Simulation summary

According to DFT-LDA, O substituting for P (site 1 of 2) in La4P3F [Cmmm] (1 in 12) has an electronic density of states near the Fermi level (within about 0.4 eV) of 0.414 states/eV per atom.
According to N12-SX, a (10-10)-oriented film of AlSiO<sub>3</sub> (≈8-Å-thick layer, indices in the ordered crystal's lattice basis) has an IP of 6.75 eV.
According to DFT (PBEsol), Au on the Cu site (AuCu) in CuIn<sub>5</sub> [I4/mcm, #140] (1 of 4 replaced) has a ΔE<sub>sub</sub> of -0.64 eV.
At the HSE06 hybrid DFT level, LaRh<sub>6</sub>In<sub>5</sub>(010) surface [Cmmm, #65] (6.8 Å slab) shows a work function Φ of 4.37 eV.
According to HSE06 hybrid DFT, GaAl<sub>3</sub>As<sub>2</sub>PBi [Cm, #8] has a calculated electronic band gap of 0.81 eV.
According to r2SCAN meta-GGA, a neutral missing Te atom (VTe) in Y<sub>2</sub>Ni<sub>2</sub>Te [P-6m2, #187] (supercell of 35 atoms) has an average outward breathing displacement of the defect's nearest neighbours of 0.052 Å and a largest displacement of a host atom of 0.079 Å.
According to HLE17, La on the Ta site (LaTa) in GdTaO<sub>4</sub> (gadolinium orthotantalate) [P2/c, #13] (1 of 4 replaced) has a calculated width of the largest electronic gap close to E<sub>F</sub> of 1.980 eV and a calculated gap between the highest occupied and lowest unoccupied levels of 0.000 eV.
According to HSE06 hybrid DFT, a neutral missing Zn atom (VZn) (next to 4 Rh, 3 Si and 4 Zn) in MgRh<sub>2</sub>Zn<sub>3</sub>Si<sub>2</sub> [P3m1, #156] (supercell of 32 atoms) has an electronic density of states near the Fermi level (within about 0.4 eV) of 0.247 states/eV per atom.